| crystal | symmetry | case | functional | remark | substitution energy [eV] |
|---|---|---|---|---|---|
| SiC | Pmma, No. 51 | Al replacing Si (Al<sub>Si</sub>) (next to 4 C), 1 of 16 replaced | WC | doubtful: it includes the strain energy of another functional's geometry | -0.07 |
| SnGeSi14 | P-42m | Ga substituting for Si (site 1 of 5), 1 in 28 | LDA | doubtful: it includes the strain energy of another functional's geometry | 0.47 |
| beta-cristobalite SiO<sub>2</sub> | I-42d, No. 122 | Ga replacing Si (Ga<sub>Si</sub>), +1% biaxial strain in the (001) plane, 1/8 doping | SevenNet-0 (machine-learned potential) | - | 5.22 |
| ordered Sn<sub>0.75</sub>Ge<sub>0.25</sub>O<sub>2</sub> | P2, No. 3 | In replacing Sn (In<sub>Sn</sub>) (site 1 of 3), 1 of 6 replaced | PBEsol | - | 2.20 |
| ZrSn3S8 | R-3m | Se substituting for S (next to 3 Sn), 1 in 16 | MACE-MPA-0 (machine-learned potential) | - | 0.09 |
| ordered Ga<sub>0.5</sub>Al<sub>0.5</sub>P | P-4m2, No. 115 | Hg replacing Ga (Hg<sub>Ga</sub>), 1 of 8 replaced | PET-OMat-S+D3(BJ) (machine-learned potential) | - | 1.74 |
| Ru<sub>2</sub>Al<sub>3</sub> | I4/mmm, No. 139 | Zn replacing Al (Zn<sub>Al</sub>) (next to 9 Al and 5 Ru), 1 of 15 replaced | PBEsol | - | 1.19 |
| Pt | Fm-3m | Zn substituting for Pt, 1 in 27 | PBEsol | - | -1.44 |
| ordered CsNbI<sub>1.5</sub>Br<sub>1.5</sub> | Amm2, No. 38 | Se replacing I (Se<sub>I</sub>) (5-fold site), 1 of 9 replaced | LDA | - | 0.47 |
| In<sub>2</sub>AlP<sub>2</sub>Sb | P3m1, No. 156 | Se replacing P (Se<sub>P</sub>) (next to 1 Al and 3 In), 1 of 8 replaced | PBE+D4 | - | 0.29 |
| NaCu<sub>2</sub> | Fd-3m, No. 227 | Zn replacing Cu (Zn<sub>Cu</sub>), 1 of 16 replaced | r²SCAN | - | -0.36 |
| Ta<sub>2</sub>WMo<sub>2</sub>C<sub>5</sub> | P3m1, No. 156 | Bi replacing W (Bi<sub>W</sub>), 1 of 4 replaced | PBE | doubtful: it includes the strain energy of another functional's geometry | 7.25 |
| ordered H<sub>2</sub>Mg<sub>0.5</sub>Zn<sub>0.5</sub>O<sub>2</sub> | C2/m, No. 12 | Cu replacing Mg (Cu<sub>Mg</sub>), 1 of 4 replaced | PBE+D3(BJ) | - | 5.45 |
| ordered Si<sub>0.5</sub>Ge<sub>0.5</sub> | Pmm2, No. 25 | C replacing Ge (C<sub>Ge</sub>) (site 3 of 4), 1 of 12 replaced | LDA | - | 1.60 |
| Ge3N4 | I-43d | O substituting for N, 1 in 16 | optB88-vdW | doubtful: it includes the strain energy of another functional's geometry | -0.84 |
| BaMgMnO<sub>3</sub> | C2, No. 5 | Li replacing Mg (Li<sub>Mg</sub>), 1 of 6 replaced | PBE | - | 0.67 |
| Co<sub>5</sub>O<sub>8</sub> | F-43m, No. 216 | Cu replacing Co (Cu<sub>Co</sub>) (4-fold site), 1 of 10 replaced | PBEsol | - | 0.62 |
| Ba3SrNb2O9 | P-3m1 | Ti substituting for Nb, 1 in 4 | MACE-MPA-0+D3(BJ) (machine-learned potential) | - | 0.19 |
| Zn<sub>2</sub>BVAs<sub>4</sub> | I-4, No. 82 | Si replacing B (Si<sub>B</sub>), 1 of 4 replaced | PBEsol | - | -0.91 |
| Sc<sub>2</sub>AlN<sub>3</sub> | P-3m1, No. 164 | C replacing N (C<sub>N</sub>) (next to 3 Al and 3 Sc), 1 of 12 replaced | PBE | doubtful: it includes the strain energy of another functional's geometry | 3.77 |
| rhombohedral perovskite LaAlO<sub>3</sub> | - | Y replacing La (Y<sub>La</sub>), 1 of 8 replaced | r²SCAN | doubtful: it includes the strain energy of another functional's geometry | 0.33 |
| Sn<sub>3</sub>Ge<sub>2</sub>Si | P3m1, No. 156 | As replacing Si (As<sub>Si</sub>), 1 of 4 replaced | LAK | doubtful: it includes the strain energy of another functional's geometry | -0.11 |
| ordered HgS<sub>0.5</sub>Te<sub>0.5</sub> | R3m, No. 160 | Au replacing Hg (Au<sub>Hg</sub>) (next to 3 S and 1 Te), 1 of 14 replaced | PET-MAD-S 1.6 (machine-learned potential) | - | 0.84 |
| CuAl7 | P2/m | Ga substituting for Al (site 2 of 5), 1 in 28 | PET-OMat-S (machine-learned potential) | - | 0.10 |